We ran DFT-PBEsol on the band of the antisymmetric deformation of CH3 bonded to Hf (2 modes per cell) at the reacting site after the step O-H* + Hf(MeCp)2Me(OMe) → O-Hf(MeCp)2Me* + MeOH on Q³ α-cristobalite SiO$_{2}$(101) surface (4.9 SiOH nm⁻²) (cell area 1.6 nm²) (remark: such values missed their lab check in r2SCAN+rVV10; the product may have lower forms) and found that its intensity-weighted band center in the harmonic approximation is 1381 cm-1.